Simulation summary

Within HSE06 on r²SCAN+rVV10 geometries, a T-phase (P42/nmc) ZrO$_2$ (110) film with 6 layers of metal ions and vacuum on both sides (indexed with a = 3.6 Å, b = 3.6 Å, c = 5.2 Å, O adatoms in a peroxo configuration, 1 per 26 Å² cell on each face) (remark: not checked against measurements; it may have no barrier to the lower form; only metastable; the k-mesh can miss a band edge) is found to have an electron affinity (from the bulk band edge, mean of both faces) of 3.15 eV.

F/NH-terminated β-Si$_3$N$_4$(0001) (6.0 F/nm², 6.0 NH/nm²) after adsorption of 2.7 HF/nm² (surface unit cell of 1.50 nm²) was studied in r²SCAN+rVV10 (remark: a rebuilt layer, which a real surface needn't reach; from a provisional projection), where its mean H-N ICOHP (added H bonded to 1 N) equals -8.78 eV and its mean H-N bond order ICOBI (added H bonded to 1 N) equals 0.80.

Within PBE0-D3(BJ)//ωB97X-D3(BJ), the gas-phase ion-pair formation e⁻ + GeHBr3 → GeBr3⁺ + H⁻ + e⁻ (remark: not checked against measurements) is found to have a thermochemical threshold energy at 0 K of 10.55 eV.

P21/c ZrO$_2$ with 3.12% of the cations replaced by Ba, charge-balanced by O vacancies at 1.56% site concentration (film constrained in plane to the (001) net of the polar phase, biaxially strained by 0%, own lowest-energy orientation, alloy modeled by one Zr$_{31}$BaO$_{63}$ SQS) was studied in DFT-LDA (remark: not checked against measurements), where its energy relative to the polar Pca21 film equals -21.0 meV per formula unit.

Within r²SCAN + Boltzmann transport, the bcc W(110) surface with randomly deposited C at a coverage of 7.9 atoms/nm² after annealing (2-sample average, 114 Å² lateral cell) (remark: this method missed its lab check) is found to have a diffuseness 1 - p of electron scattering (share of drift momentum lost, 0 if specular) of 0.689, an added resistivity times thickness per surface of a thick film (averaged over current directions) of 10.02 μΩ cm nm, an added resistivity times thickness per surface of a thick film (current along [001]) of 12.73 μΩ cm nm and an added resistivity times thickness per surface of a thick film (current along [1-10]) of 7.32 μΩ cm nm.

Within DD-r²SCAN, a missing La atom in hexagonal lanthanum oxide (P-3m1) (total spin moment of 1 μB in the 0 charge state and 0 μB in the -1 charge state, with a metastable structure in the 0 charge state) (remark: the same atoms are lower as another defect; the host itself traps this carrier about as well) is found to have a transition level above valence band (0/-1) of 1.23 eV and a transition level below conduction band (0/-1) of 4.81 eV.

The reaction Hf(NEtMe)4 → Hf(NEtMe)3* + NEtMe* (Hf(NEtMe)4 = tetrakis(ethylmethylamido)hafnium) at a full inhibitor layer of butanethiol (bound by BuSH → C4H9S* + ½ H2; 6.1 per nm²) on bare Cu(111) surface (1.48 nm² surface unit cell) was studied in r²SCAN+rVV10 (remark: not checked against measurements; a higher saddle may lie on the way; a surface atom is drawn up, over an unknown barrier; from a constrained structure, not a true saddle; includes a rearrangement of the surface; the top may be a constrained point on the way into the layer), where its transition-state energy (relative to the separated reactants) equals 2.61 eV and its shift of the transition-state energy by the inhibitor (inhibited less uninhibited surface, each at its best site) equals 4.12 eV.

rutile-structured TiO$_2$ ((110) film clamped to the lattice of IrO2, space group Cmm2) was studied in r²SCAN+rVV10 (remark: not checked against measurements), where its mean bond length of Ti equals 1.931 Å, its shortest bond of Ti equals 1.858 Å, its effective coordination number of Ti equals 5.1, its largest displacement of Ti from its ideal site equals 0.22 Å and its largest displacement of O from its ideal site equals 0.02 Å.

A Ga atom (bonded to 4 O; 3.71 Å from the defect) at an O vacancy holding one H (charge +1; as H on metal; the missing O was bonded to 2 In and 1 Ga; nearest metals Ga at 1.8 Å, In at 2.2 Å, In at 3.0 Å, Ga at 3.7 Å and Ga at 3.7 Å) in amorphous InGaZnO$_4$ (a-InGaZnO$_4$) was studied in r2SCAN meta-GGA (remark: not checked against measurements; a learned potential made the glass; without the cell's charged background, about 0.2 eV higher per unit of positive charge; with the core hole its sign may differ), where its initial-state Ga 1s binding-energy shift (relative to its element's mean in the defect-free film) equals 0.15 eV and its initial-state Ga 1s binding-energy shift (relative to the same atom without the defect) equals 0.07 eV.

gaseous GaF3(thf) (thf: tetrahydrofuran) was studied in PBE0-D3(BJ), where its dipole moment equals 7.16 D, its HOMO energy equals -9.35 eV, its calculated HOMO-LUMO gap equals 8.66 eV, its zero-point energy equals 330.8 kJ/mol, its standard entropy at 298 K equals 441 J/(mol K) and its harmonic wavenumber of the strongest infrared band equals 692 cm-1.

the reaction cyclo[CCCHCHCH]* → CHCHCHCC* on Mo/N-terminated β-Mo2N(001) was studied in r²SCAN+rVV10//rev-vdW-DF2 (remark: not checked against measurements), where its reaction energy (each species adsorbed separately) equals -0.08 eV.

hexagonal wurtzite AlN with compensating cation and N vacancies at sublattice site fractions of 4.17% and 4.17% respectively (fully relaxed Al$_{46}$N$_{46}$ supercell, single-domain) was studied in HSE06 hybrid DFT, where its elastic constant C11 equals 349 GPa, its elastic constant C12 equals 131 GPa, its elastic constant C13 equals 99 GPa, its elastic constant C33 equals 305 GPa and its elastic constant C44 equals 105 GPa.